{"compound": "rhombohedral PbSiP2", "space_group": "R3m, rhombohedral", "system": "at a pressure of 3 GPa", "method": "hybrid DFT (HSE06)", "calculated band gap [eV]": 0.2}
{"compound": "hexagonal-diamond Ge", "system": "relaxed from the hexagonal diamond structure", "method": "Tersoff (force field)", "shear modulus (Hill average) [GPa]": 58.09, "Young's modulus (Hill average) [GPa]": 138.8, "elastic constant C11 [GPa]": 156.7, "elastic constant C12 [GPa]": 39.44, "elastic constant C13 [GPa]": 31.28, "elastic constant C33 [GPa]": 164.9, "observed": "Ge (Fd-3m): shear modulus 53.82 GPa (298 K, quasi-isotropic); Ge (cubic, Fd-3m): Young's modulus 130.3 GPa (298 K)"}
{"compound": "orthorhombic HFeSe2", "space_group": "Cmcm, orthorhombic", "method": "TPSS", "density of states within about 0.2 eV of the Fermi level [states/eV per atom]": 0.588, "spin polarisation near the Fermi level [%]": -22.95, "largest spin moment on one atom [μB]": 0.482}
{"compound": "rhombohedral In2O3", "space_group": "R-3, rhombohedral", "system": "shear strain of +5.4% between the [0001] and [11-20] directions", "method": "DFT (r2SCAN)", "mean distance to the nearest neighbour [Å]": 2.114, "shortest distance from O to its first shell of neighbours [Å]": 2.102, "longest distance from O to its first shell of neighbours [Å]": 2.377}